Mo(acac)3* -> Mo(acac)2* + acac* on Mo(110), acac precoverage 1.1 per nm², 1.75 nm² cell, acac: acetylacetonate by harmonic transition-state theory on r2SCAN+rVV10//rev-vdW-DF2 (remark: the same calculation in rev-vdW-DF2 missed its lab check on clean surfaces' barriers; the barrier may be far too high, as the path may not begin at the reactant's lowest pose; the layer rearranges into a higher form than its reference, and a lower one may exist; close to its periodic image, so may depend on the cell's size; the search may have missed a lower arrangement of the layer; no saddle, and the path may rise further; may be too fast, as any rise to the separated fragments isn't counted) → common logarithm of the reaction probability per surface collision from the gas phase at 300 °C, layer blocking not included 0.0
reaction Ru(cymene)(chd)* → Ru(cyclo[CH2CHCHCHCHCH])(cymene)* + H* on Ru(10-15) precovered with 5.9 O per nm², 1.69 nm² cell, chd: 1,3-cyclohexadiene, cymene: p-cymene by harmonic transition-state theory on rev-vdW-DF2 (remark: this method missed its lab check on clean surfaces' barriers; the barrier may be far too high, as the path may not begin at the reactant's lowest pose; the layer rearranges into a higher form than its reference, and a lower one may exist; the search may have missed a lower arrangement of the layer; may be too fast, as any rise to the separated fragments isn't counted) → common logarithm of the reaction probability per surface collision from the gas phase at 300 °C, layer blocking not included 0.0
the reaction N2H4* → NH2NH* + H* on Ir(111) precovered with 7.8 CO per nm², 1.03 nm² cell by harmonic transition-state theory on r2SCAN+rVV10//rev-vdW-DF2 (remark: the same calculation in rev-vdW-DF2 missed its lab check on clean surfaces' barriers; the layer rearranges into a higher form than its reference, and a lower one may exist; any barrier to entering the layer is left out) → common logarithm of the reaction probability per surface collision from the gas phase at 300 °C, layer blocking not included 0.0